DFT results

ordered Mg₀.₇₅Zn₀.₂₅Cu₂ (#8), Zn_Cu⁰ center (site 2 of 6), 36-atom simulation cell
functional: HISS
density of states within about 0.4 eV of the Fermi level: 0.287 states/eV per atom

ScPdSn (#189)
functional: PET-OMAD-S (machine-learned potential)
elastic constant C44: 62.27 GPa
highest zone-centre vibration of the computed cell: 217.6 cm⁻¹
Poisson's ratio (Hill average): 0.314
longitudinal speed of sound in a polycrystal: 4.677 km/s
transverse speed of sound in a polycrystal: 2.435 km/s
elastic Debye temperature: 304.4 K

Pd₃NiSi₄ (#6), Ge_Si center (site 2 of 4), 1-in-16 replacement
functional: PBEsol
density of states within about 0.4 eV of the Fermi level: 0.292 states/eV per atom

Mn₄Fe₂PtNi₃ (#99)
functional: PBEsol
elastic constant C13: 193.1 GPa
elastic constant C33: 226.8 GPa
elastic constant C44: 138.3 GPa
largest spin moment on one atom: 3.125 μB
Poisson's ratio (Hill average): 0.367

LiTiSi₂O₆ pyroxene, (001) surface, 7.4 Å thick film
functional: HSE12
ionization potential: 5.68 eV

Ir₃InAl₂ (#123), V_Ir⁰ center (8-fold site), pure-element reservoirs, 24-atom supercell
functional: r2SCAN-L
remark: doubtful: it includes the strain energy of another functional's geometry
formation energy: 1.66 eV

ordered CaPb₂Te₀.₅Se₁.₅S (#25)
functional: N12-SX
calculated band gap: 1.25 eV

SrPdAuAs₂ (#129)
functional: r²SCAN
density of states within about 0.2 eV of the Fermi level: 0.288 states/eV per atom

AgCu₂ (#227)
functional: HSE06
density of states within about 0.4 eV of the Fermi level: 0.232 states/eV per atom

Sr₂CaCu₂ (#127), Y_Ca center, 1-in-6 replacement
functional: r2SCAN+SOC
remark: doubtful: it includes the strain energy of another functional's geometry
substitution energy: 0.26 eV

LaPd6Cu6 (C2/m)
functional: r²SCAN
density of states within about 0.4 eV of the Fermi level: 0.307 states/eV per atom

Hf₂V₃Rh (#166), Rh_V⁰ center, 24-atom simulation cell
functional: r2SCAN+SOC
density of states within about 0.4 eV of the Fermi level: 0.838 states/eV per atom